Simulation summary

| Compound | Space group | Case | Functional | Perpendicular strain ε⊥ along the (110) normal [%] |
|---|---|---|---|---|
| Ta2SrPbO6 | P4/mmm | +0.75% equibiaxial strain in (110) | r²SCAN | -0.837 |